First-principles data

Compound, Symmetry, Method, Remark, Magnetic moment per atom [μ_B/atom]
orthorhombic CsPrF4, Pnma, r2SCAN+rVV10, 4f moments left out, 0.00
monoclinic Rb2LuScO4, C2/m, r2SCAN+rVV10, -, 0.00
tetragonal Sr2MgH2O2, I4/mmm, HSE, -, 0.00
ZrIr2Zn, C2/m, r²SCAN, -, 0.00
tetragonal CsPt3Ga4, P4/mmm, r²SCAN, -, 0.00
orthorhombic AlZr3Si2S3, Pmmn, r²SCAN, -, 0.00
Sc3Ti4WRu4Os4, Fm-3m, r²SCAN, -, 0.00
Hf2Nb3Ge4, Pnma, r²SCAN, -, 0.00
orthorhombic FeThO3, Pnma, r2SCAN+U, -, 0.00
trigonal Bi15MoAs8S12, P3m1, r2SCAN+rVV10, the magnetic order is undecided, 0.08
tetragonal GaAlAs2, P4_12_12, r2SCAN+rVV10, -, 0.00
Zr7Pb3C4H4, P-3m1, GGA-PBEsol, -, 0.00